Calculated properties

Q: What does r2SCAN+rVV10 give for Pt2B(0001) (P6_3/mmc) on NdCd(110) (Pm-3m)?
A: The ideal work of separation is 3.49 J/m², the shortest film–substrate distance is 2.71 Å and the contact potential difference V_CPD is 1.80 eV.

Task: estimate the r2SCAN+rVV10 result for PdAs2(100) (Pa-3) on Ga2O3(100) (C2/m) (remark: this method failed a lab check: work of separation).
Answer: ideal work of separation 0.33 J/m²

Task: estimate the r2SCAN+rVV10 result for TiGe2(010) (Fddd) on SnNb2O6(001) (C2/c) (remark: this method failed a lab check: work of separation).
Answer: ideal work of separation 1.05 J/m²

Task: estimate the r2SCAN+rVV10 result for Cu3Al(100) (Pmmn) on Ta2C(10-10) (P-3m1).
Answer: ideal work of separation 4.15 J/m², shortest film–substrate distance 2.47 Å and contact potential difference V_CPD 0.62 eV